SbZr/ZrO2 was studied in r²SCAN with HSE06 band edges (remark: a learned potential made the glass; doubtful), where its p-type Schottky barrier height equals 4.05 eV.
Within DFT-r2SCAN, ZnMgS2 [#115] is found to have a formation energy of -1.30 eV per atom.
Al0.4375Ga0.5625N/Al0.0625Ga0.9375N, pseudomorphic on GaN(0001) was studied in HSE06 + spin-orbit coupling (remark: this method failed a lab check: barrier for holes), where its band offset VBM(Al0.4375Ga0.5625N) − VBM(Al0.0625Ga0.9375N) equals -0.234 eV.
ScCuBaS3 [#63] was studied in DFT-r2SCAN, where its B_0 equals 65 GPa.
rhombohedral Th3N4(0001)/hexagonal ZnS(0001)A [4H polytype] was studied in r²SCAN+rVV10, where its ideal work of separation (W_sep) equals 1.27 J/m², its shortest distance across the interface equals 2.03 Å and its interface dipole equals -1.54 eV.
Within r²SCAN+rVV10 with HSE06 band edges, a vertical GaS/GeSe heterostructure of monolayers (remark: this method failed a lab check: barrier for holes) is found to have a band offset VBM(GeSe) − VBM(GaS) of 1.82 eV.
Within r²SCAN+rVV10, cubic BaF2(111)/cubic Cs2PtCl6(111) is found to have an ideal work of separation (W_sep) of 0.267 J/m², a shortest distance across the interface of 2.82 Å and an interface dipole of 0.604 eV.
Within r²SCAN+rVV10, anti-ThCr2Si2-type Gd2BiO2(103)/CsCl-type HoHg(110) is found to have an ideal work of separation (W_sep) of 1.61 J/m², a shortest distance across the interface of 2.16 Å and a work function of Gd2BiO2 minus that of HoHg of 0.140 eV.
I4/mmm SrO2(001) on Pm-3m SrTiO3(100) was studied in r²SCAN+rVV10 with HSE06 band edges, where its band offset VBM(SrO2) − VBM(SrTiO3) equals 0.702 eV and its band offset CBM(SrO2) − CBM(SrTiO3) equals 2.07 eV.
the interface between MoSi2 and AlAs(110) was studied in r²SCAN with HSE06 band edges (remark: this method failed a lab check: a barrier's change between two contacts on one III–V crystal; this method failed a lab check: a barrier's change between two nitrides or other such compounds on Si or Ge), where its n-type Schottky barrier height equals 0.921 eV and its p-type Schottky barrier height equals 1.07 eV.
Within r²SCAN+rVV10 with HSE06 band edges, Cmcm InBr(010) on Fd-3m Si(111) is found to have a band offset VBM(InBr) − VBM(Si) of 0.0792 eV and a band offset CBM(InBr) − CBM(Si) of 0.269 eV.
a vertical InOBr/SnSe2 heterostructure of monolayers was studied in r²SCAN+rVV10 with HSE06 band edges, where its band offset CBM(InOBr) − CBM(SnSe2) equals 0.747 eV.
a vertical CdPSe3/Bi2Te2Se heterostructure of monolayers was studied in r²SCAN+rVV10, where its interlayer binding energy equals 13.0 meV/Å², its interface spacing equals 3.60 Å and its interface dipole equals -0.0456 eV.
Within DFT-r2SCAN, ScY on amorphous HfO2 (remark: a learned potential made the glass; this method failed a lab check: effective work function on HfO₂) is found to have an EWF of 3.29 eV.
Within r²SCAN+rVV10 with HSE06 band edges, I4/mmm Hf3Te2(001) on Fm-3m ZrO2(111) (remark: this method failed a lab check: a barrier's change between two metals on one substrate) is found to have an n-type Schottky barrier height of 1.29 eV and a p-type Schottky barrier height of 3.71 eV.
Within r²SCAN+rVV10, orthorhombic AgCuS(100)/orthorhombic La3TaO7(110) is found to have an ideal work of separation (W_sep) of 1.03 J/m², a shortest distance across the interface of 1.86 Å and an interface dipole of 2.70 eV.